Calculated properties

Q: What does r2SCAN give for LuYO3 (C2/m, no. 12)?
A: The mean distance from Lu to its 7 nearest neighbours is 2.344 Å.